PET-OMat-S (machine-learned potential) run on (11-20) trigonal CdZnSe2 surface (No. 156), 8.3 Å slab finished: specific surface energy = 0.20 J m-2
CHGNet 0.3.0 (machine-learned potential) run on Cd3ZnS2Se2 (Cm), (010) surface, 6.3 Å film finished: specific surface energy = 0.19 J m-2
PBE run on (1 1 0) B2 ScRu surface (No. 221), 6.7 Å slab (remark: doubtful: it includes the strain energy of another functional's geometry) finished: specific surface energy = 1.88 J m-2
PET-MAD-S 1.6 (machine-learned potential) run on (10-10) trigonal HfTi2N3 surface (No. 164), 10.6 Å slab finished: specific surface energy = 2.80 J m-2
PBEsol run on (1 0 0) tetragonal LaSiGeTaO8 surface (No. 119), 3.5 Å slab finished: specific surface energy = 0.90 J m-2
PBEsol run on Al2O3 (R3m), (11-20) surface, 6.0 Å film finished: specific surface energy = 1.23 J m-2; vs measured: Al2O3 (phase not stated): mean surface energy 0.905 J/m² (polycrystal)
MACE-MPA-0 (machine-learned potential) run on (1 0 0) tetragonal MnFeNi2 surface (No. 119), 7.1 Å slab finished: specific surface energy = 2.35 J m-2
MACE-MPA-0 (machine-learned potential) run on (1 1 0) tetragonal Mn2FeNi surface (No. 123), 8.0 Å slab finished: specific surface energy = 1.85 J m-2
LDA run on L11 PtCu (R-3m), (11-20) surface, 6.8 Å film (remark: doubtful: it includes the strain energy of another functional's geometry) finished: specific surface energy = 2.63 J m-2
MACE-MPA-0 (machine-learned potential) run on (1 0 0) monoclinic Fe2GeSi surface (No. 4), 13.7 Å slab finished: specific surface energy = 1.56 J m-2
PBEsol run on (0 1 0) orthorhombic CaHfSi2 surface (No. 38), 6.0 Å slab (remark: doubtful: it includes the strain energy of another functional's geometry) finished: specific surface energy = 1.79 J m-2
PBEsol run on (1 0 0) tetragonal Bi2NbVO8 surface (No. 119), 11.1 Å slab finished: specific surface energy = 0.34 J m-2